Computed values

Ba₃Zn₃N₄ [#8], without spin polarization
functional: DFT-r2SCAN
calculated min. direct gap: 1.58 eV